DFT results

bilayer of GaSe-type In2SSe (Se-In-In-S from the bottom) on GaSe-type In2SSe (S-In-In-Se from the bottom) with its upper layer shifted 1/6 of the cell's long diagonal from AbbA AbbA stacking, sites lettered from the bottom, anions in capitals, AbbA BccB is at 1/3 / r2SCAN+rVV10 (remark: not checked against measurements) / energy relative to AbbA BccB stacking 49.76 meV per unit cell / interlayer spacing between the facing atomic planes 3.556 Å / electrostatic potential step (vacuum above minus below) -0.2 mV